| crystal | symmetry | system | theory | remark | result |
|---|---|---|---|---|---|
| Ba<sub>2</sub>OTe | #129 | interstitial H | r²SCAN+rVV10 with HSE06 band edges | - | (+1/-1) defect level below the bottom of the conduction band 0.48 eV |
| Sr<sub>4</sub>AlNbO<sub>8</sub> | #14 | W-for-Nb substitution | hybrid DFT (HSE06) | - | (0/-1) defect level below the bottom of the conduction band 0.54 eV |
| BaSiN<sub>2</sub> | #64 | Ce-for-Ba substitution | r²SCAN with HSE06 band edges | - | (0/-1) defect level below the bottom of the conduction band 0.35 eV |
| YSc<sub>2</sub>N<sub>3</sub> | #164 | N interstitial | r²SCAN with HSE06 band edges | further charges may be stable | (0/-1) defect level below the bottom of the conduction band 0.09 eV |
| anatase titanium(IV) oxide | - | interstitial Zn | DD-RSH-CAM | further charges may be stable; this method failed its lab check on such levels | (+2/+1) defect level below the bottom of the conduction band 0.43 eV |
| rhombohedral BaTiO3 | R3m | interstitial H | DD-RSH-CAM | further charges may be stable | (+1/0) defect level below the bottom of the conduction band 1.46 eV |
| In<sub>2</sub>SnO<sub>5</sub> | #63 | Fe-for-Sn substitution | r²SCAN with HSE06 band edges | further charges may be stable | (0/-1) defect level below the bottom of the conduction band 0.69 eV |
| monoclinic AlNbO4 | C2/m | W on Nb's site | r²SCAN with HSE06 band edges | further charges may be stable | (+1/0) defect level below the bottom of the conduction band 0.91 eV |
| Sr<sub>2</sub>RhTaO<sub>6</sub> | #87 | vanadium-for-Rh substitution | r²SCAN with HSE06 band edges | - | (0/-1) defect level below the bottom of the conduction band 0.37 eV |
| potassium orthostannate | #2 | vanadium-for-Sn substitution | DD-RSH-CAM | further charges may be stable | (+1/0) defect level below the bottom of the conduction band 1.71 eV |
| Ba3Sr3Sb2N2 | P63/mmc | interstitial H | r²SCAN+rVV10 with HSE06 band edges | - | (+1/-1) defect level below the bottom of the conduction band 0.15 eV |
| bismuth tetratitanate | #15 | Ti interstitial | r²SCAN with HSE06 band edges | further charges may be stable | (+4/0) defect level below the bottom of the conduction band 0.39 eV |